Simulation summary

α-quartz SiO2(10-10) with 7.6 vicinal silanols per nm², C atom (bonded to 3 H and In; one of 3 alike) of intact adsorbed InMe3, coverage 0.76 per nm²; r2SCAN ΔSCF on r2SCAN+rVV10 geometries (remark: not checked against measurements); ΔBE(C 1s) vs. C bonded to 3 H and In in InMe3(g): -0.40 eV; initial-state part of the C 1s shift relative to C bonded to 3 H and In in gaseous InMe3: 0.31 eV; final-state contribution to the C 1s core-level shift vs. C bonded to 3 H and In in gas-phase InMe3: -0.71 eV
hydroxylated α-Al2O3(0001), with 15.3 bridging OH per nm², C atom (in a molecule with no bond to the surface; bonded to 3 H and C; one of 8 alike) of intact adsorbed Hf(NEt2)4, coverage 0.73 per nm²; PBEsol ΔSCF on r2SCAN+rVV10 geometries (remark: not checked against measurements); core-level C 1s binding-energy shift (relative to C bonded to 3 H and C in gaseous Hf(NEt2)4): -0.79 eV